Computed values

r2SCAN+rVV10 run on Cl/Ge(111) at a coverage of one Cl on every top-layer Ge atom, etch step F(g) → F (on the site's own Ge), with none of the surface's bonds parted (the first reaction of F• near the Ge-Ge back bond of (*Ge)3GeCl), simulation cell of 1.25 nm² (remark: this method missed its lab check on barriers; a barrierless path may exist; a state is metallic, and so sensitive to the k-mesh; another bond may react more easily; semilocal DFT tends to lower or remove radicals' barriers; the etchant has already bound at the start; the saddle may be that of another motion) finished: barrier height above the first point on the reaction path = 0.14 eV, relative TS energy (separated reactants = 0) = -2.44 eV